Computed values

At the vdW-DF2 level, RuCp2 adsorbed on bare TiN(111), ending in Ti (molecular adsorbate, areal density 1.08 nm⁻²) (remark: partly dissociated, with a bond stretched by over 18%; at best metastable, as a reacted form is lower in r2SCAN+rVV10) shows a shortest interfacial Ru-Ti bond, adsorbate Ru to substrate Ti of 2.53 angstrom.